trigonal TiNi3Zn2 (P-3m1, trigonal), copper replacing zinc (Cu_Zn) (site 1 of 3), 1 in every 12 substituted
functional: r2SCAN
density of states within about 0.4 eV of the Fermi level: 0.662 states/eV per atom

orthorhombic Sr2AgGeSi2 (Fmmm, orthorhombic)
functional: r²SCAN+D3(BJ)
density of states within about 0.4 eV of the Fermi level: 0.190 states/eV per atom

V7Ge (Pm-3), Sn substituting for Ge, 1 in 4
functional: r²SCAN+SOC
density of states within about 0.4 eV of the Fermi level: 1.000 states/eV per atom

orthorhombic platinum silicide (Pnma, orthorhombic), rhodium replacing platinum (Rh_Pt), Rh doping level: 6.25%
functional: PBEsol
density of states within about 0.4 eV of the Fermi level: 0.246 states/eV per atom

trigonal Ir2Al3 (P-3m1, trigonal), neutral aluminum interstitial (Al_i), supercell of 45 atoms
functional: LAK
density of states within about 0.4 eV of the Fermi level: 0.442 states/eV per atom

tetragonal TaRuRh2 (P4/mmm, tetragonal), platinum replacing ruthenium (Pt_Ru), 1 in every 8 substituted
functional: mBEEF
density of states within about 0.4 eV of the Fermi level: 0.642 states/eV per atom

orthorhombic ScZnVO4 (Imma, orthorhombic), nitrogen replacing oxygen (N_O) (next to 2 Sc, 1 V and 1 Zn), 1 in every 16 substituted
functional: BEEF-vdW
remark: doubtful: the cells may differ in a second way, such as a distortion that only some of them made, so their differences needn't come from the stated change
density of states within about 0.4 eV of the Fermi level: 0.281 states/eV per atom

rhombohedral Ta2Mo5 (R-3m, rhombohedral), neutral vacancy on the molybdenum sublattice (V_Mo) (next to 2 Mo and 6 Ta), supercell of 28 atoms
functional: r²SCAN+SOC
density of states within about 0.4 eV of the Fermi level: 0.576 states/eV per atom

hexagonal Ta2IrAl3 (P63/mmc, hexagonal), neutral iridium-on-tantalum antisite defect (Ir_Ta), supercell of 36 atoms
functional: r²SCAN+SOC
density of states within about 0.4 eV of the Fermi level: 0.460 states/eV per atom

monoclinic NbWPd2Si2 (P21/m, monoclinic)
functional: HSE06
density of states within about 0.4 eV of the Fermi level: 0.330 states/eV per atom

tetragonal ordered Hf2.5Zr0.5Co2 (P4/mmm, tetragonal), nickel replacing cobalt (Ni_Co) (14-fold site), 1 in every 16 substituted
functional: PBEsol
density of states within about 0.4 eV of the Fermi level: 0.979 states/eV per atom
spin polarisation near the Fermi level: -3.85 %
largest spin moment on one atom: 0.644 μB

hexagonal Hf4C2AsTe (P-6m2, hexagonal), boron replacing carbon (B_C), 1 in every 8 substituted
functional: PBEsol
density of states within about 0.4 eV of the Fermi level: 0.387 states/eV per atom

orthorhombic Mo4C3Si (Pmm2, orthorhombic), gallium replacing silicon (Ga_Si), 1 in every 4 substituted
functional: MS-PBEl
density of states within about 0.4 eV of the Fermi level: 0.389 states/eV per atom

tetragonal RuAuZn2 (P4/mmm, tetragonal), neutral zinc-on-gold antisite defect (Zn_Au), supercell of 32 atoms
functional: PBEsol
density of states within about 0.4 eV of the Fermi level: 0.408 states/eV per atom

rhombohedral MgRh2BiO6 (R3, rhombohedral), neutral vacancy on the oxygen sublattice (V_O) (3-fold site), supercell of 40 atoms
functional: HSEsol
remark: doubtful: the average over energy may be far from the value at the Fermi level itself, and can even change the other way
density of states within about 0.4 eV of the Fermi level: 0.207 states/eV per atom

Hf2Au8Zn (C2/m)
functional: PBEsol
density of states within about 0.4 eV of the Fermi level: 0.310 states/eV per atom